Calculated properties

Q: What does r²SCAN+rVV10 give for single-layer WSSe (S side down)/Cu(111)?
A: The rigid work of separation is 0.805 J/m2, the interlayer distance is 2.43 Å, the WF of the contact is 5.04 eV and the E_vac(with sheet) − E_vac(without sheet) is -1.28 eV.

Task: estimate the r²SCAN+rVV10 result for hexagonal CdS(101̄0)/Pd₃P₂S₈(0001).
Answer: interface separation energy 0.0868 J/m2, shortest nearest-neighbour distance across the interface 2.98 Å and interface dipole 0.624 eV

Q: What does r2SCAN give for WC (tungsten carbide) (R3m, rhombohedral) (partner: Ni(001), face: (0 0 1))?
A: The r2SCAN work of adhesion to Ni(001) is 5.12 J/m2 and the r2SCAN wetting ratio with Ni(001) is 1.00.

Task: estimate the r²SCAN+rVV10 result for ZrC(100)/Po(100).
Answer: interface separation energy 0.864 J/m2, shortest nearest-neighbour distance across the interface 3.27 Å and contact potential difference Φ(ZrC) − Φ(Po) -0.474 eV

Q: What does r²SCAN+rVV10 with HSE06 band edges give for Fm-3m Pt(111) on Fm-3m SrCl2(111) (remark: this method failed a lab check: a barrier's change between two metals on one substrate)?
A: The n-SBH is 3.57 eV and the p-SBH is 3.07 eV.

Q: What does r²SCAN+rVV10 with HSE06 band edges give for Ta₂C(0001) on top of BeS(110) (remark: this method failed a lab check: a barrier's change between two metals on one substrate)?
A: The n-SBH is 1.14 eV and the p-SBH is 2.94 eV.

Task: estimate the HSE06 + SOC result for the CdSe–Cd₀.₃₁₂₅Mg₀.₆₈₇₅Se₀.₅Te₀.₅ heterointerface, pseudomorphic on Cd₀.₃₁₂₅Mg₀.₆₈₇₅Se₀.₅Te₀.₅(001).
Answer: ΔE_c (Cd₀.₃₁₂₅Mg₀.₆₈₇₅Se₀.₅Te₀.₅ relative to CdSe) 1.02 eV, ΔE_v (CdSe relative to Cd₀.₃₁₂₅Mg₀.₆₈₇₅Se₀.₅Te₀.₅) -0.0332 eV, calculated band gap of CdSe 1.30 eV and calculated band gap of Cd₀.₃₁₂₅Mg₀.₆₈₇₅Se₀.₅Te₀.₅ 2.29 eV

Task: estimate the r²SCAN+rVV10 result for Ir₂Si(001)/Ca₂GeO₄(010).
Answer: shortest nearest-neighbour distance across the interface 1.74 Å and interface dipole 2.04 eV